Crystal & Space group & System & Method & Remark & Result \\
\hline
Lu(0001)/Zr$_2$N$_2$S(0001) & - & - & r²SCAN+rVV10 & this method failed a lab check: work of separation & W$_{sep}$ 3.70 J m⁻² \\
Hg$_x$Zn$_{1-x}$Te (x = 0.5)/MgTe heterojunction, pseudomorphic on MgTe(110) & - & - & HSE06 + spin-orbit coupling & - & electron barrier from Hg$_{0.5}$Zn$_{0.5}$Te into MgTe 1.49 eV; hole barrier from Hg$_{0.5}$Zn$_{0.5}$Te into MgTe 0.995 eV; calculated band gap of Hg$_{0.5}$Zn$_{0.5}$Te 0.523 eV; calculated band gap of MgTe 3.01 eV \\
YB$_2$(10$\bar{1}$1)/Na$_2$HgO$_2$(110), coincidence cell 4 & - & - & r²SCAN+rVV10 & - & shortest nearest-neighbor distance across the interface 1.42 Å; interface dipole barrier 0.426 eV \\
Fm-3m Al(100) on Pnnm FeP2(101) & - & - & r²SCAN+rVV10 & - & shortest nearest-neighbor distance across the interface 2.36 Å; interface dipole barrier -0.231 eV \\
Bi$_2$Se$_3$O$_{10}$(100) on top of PbF$_2$(111) & - & - & r²SCAN+rVV10 with HSE06 band edges & - & hole barrier from Bi$_2$Se$_3$O$_{10}$ into PbF$_2$ -0.630 eV; electron barrier from PbF$_2$ into Bi$_2$Se$_3$O$_{10}$ -1.37 eV \\
Hf$_2$TiN$_2$ & Immm & (001) surface & r2SCAN meta-GGA & - & surface formation energy 1.62 J m⁻² \\
SnGe7 & P-43m & - & r2SCAN meta-GGA & - & magnetization M 0.00 μB/atom \\
monolayer SnSe on Ti(10-10) & - & - & r²SCAN+rVV10 with HSE06 band edges & the sheet didn't stay whole; this method failed a lab check: a barrier's change between two contacts, against spectra & Φ$_{Bn}$ 0.511 eV; Φ$_{Bp}$ 1.03 eV \\
Sb(0001)–1L-GaTe interface & - & - & r²SCAN+rVV10 with HSE06 band edges & this method failed a lab check: a barrier's change between two contacts, against spectra & Φ$_{Bn}$ 0.442 eV; Φ$_{Bp}$ 1.68 eV \\
Cu(100)/Mo$_2$C(111) & - & - & r²SCAN+rVV10 & - & W$_{sep}$ 3.66 J m⁻²; shortest nearest-neighbor distance across the interface 2.06 Å; Φ(Cu) − Φ(Mo$_2$C) 0.529 eV \\
ZrH$_2$(101) deposited on As$_2$Se$_3$(010) & - & - & r²SCAN+rVV10 with HSE06 band edges & this method failed a lab check: a barrier's change between two metals on one substrate & Φ$_{Bn}$ 1.53 eV; Φ$_{Bp}$ 0.438 eV \\
HfC(100)/CoSn$_2$(101) & - & - & r²SCAN+rVV10 & - & W$_{sep}$ 1.29 J m⁻²; shortest nearest-neighbor distance across the interface 1.94 Å; Φ(HfC) − Φ(CoSn$_2$) -0.347 eV \\
Pt(100)/Co$_2$Al$_9$(001) & - & - & r²SCAN+rVV10 & - & W$_{sep}$ 6.29 J m⁻²; shortest nearest-neighbor distance across the interface 2.49 Å; Φ(Pt) − Φ(Co$_2$Al$_9$) 1.70 eV \\
RhF$_3$(01$\bar{1}$2) on top of CdAs$_2$(100), coincidence cell 2 & - & - & r²SCAN+rVV10 with HSE06 band edges & - & hole barrier from RhF$_3$ into CdAs$_2$ -1.39 eV; electron barrier from CdAs$_2$ into RhF$_3$ 0.907 eV \\
AuBe5-type ZrNi$_5$ & F$\bar{4}$3m & - & r2SCAN meta-GGA & - & work of adhesion to MgO(001) (r2SCAN) 0.89 J m⁻²; wetting ratio on MgO(001) (r2SCAN) 0.18 \\
WB(001) deposited on rhombohedral MoS$_2$(0001) & - & - & r²SCAN+rVV10 with HSE06 band edges & this method failed a lab check: a barrier's change between two metals on one substrate & Φ$_{Bn}$ 0.375 eV; Φ$_{Bp}$ 1.04 eV \\
body-centered cubic Mo(100) on top of hexagonal BaNiO3(10-10) & - & - & r²SCAN+rVV10 & this method failed a lab check: work of separation & W$_{sep}$ 3.06 J m⁻² \\
MgPd(110)/Cu$_2$GeS$_3$(010) & - & - & r²SCAN+rVV10 & - & shortest nearest-neighbor distance across the interface 2.43 Å; interface dipole barrier -0.638 eV \\
AlSb(001) contacted by Re & - & - & r2SCAN meta-GGA & - & interfacial energy σ 1.40 J m⁻² \\
Fm-3m Ag(100) on Fm-3m PbS(100) & - & - & r²SCAN+rVV10 with HSE06 band edges & this method failed a lab check: a barrier's change between two metals on one substrate & Φ$_{Bp}$ 0.590 eV \\
hexagonal MoTe$_2$(0001)/Cu$_2$SiS$_3$(010) & - & - & r²SCAN+rVV10 & - & W$_{sep}$ 0.247 J m⁻²; shortest nearest-neighbor distance across the interface 3.55 Å; interface dipole barrier 0.0119 eV \\
cubic C(110) on top of rhombohedral GeTe(11$\bar{2}$0) & - & - & r²SCAN+rVV10 with HSE06 band edges & - & hole barrier from C into GeTe -1.33 eV; electron barrier from GeTe into C 3.27 eV \\
YFe$_2$Si$_2$ & I4/mmm & - & r2SCAN meta-GGA & - & density ρ 5.47 g/cm3; E$_{compound}$ − E$_{competing}$ phases -33 meV atom⁻¹; atomisation energy per atom 5.14 eV atom⁻¹; total DOS at the Fermi energy 0.27 per eV per atom \\
Re$_3$W/a-Al$_2$O$_3$ & - & - & r2SCAN meta-GGA & a learned potential made the glass & metal work function after separation from the dielectric 4.38 eV; work per unit area to separate the interface without relaxation 2.14 J m⁻² \\